Simulation summary

Task: estimate the LAK on r2SCAN geometries result for an O atom (neighbours Zn at 1.94 Å (which has 4 O), Zn at 1.96 Å (3 O), In at 2.26 Å (5 O), In at 2.32 Å (6 O); 2.61 Å from the defect) at an O vacancy holding one H (charge +1; as H on metal; the missing O was bonded to 4 Zn; nearest metals Zn at 1.9 Å, Zn at 1.9 Å, Zn at 2.0 Å, Zn at 2.5 Å and Zn at 3.5 Å) in a-In-Zn-O (cation ratio In:Zn = 1:2) (remark: such values missed their lab check; a learned potential made the glass).
Answer: C_Q (e²qQ/h) of ¹⁷O -1.44 MHz and EFG asymmetry parameter η 0.36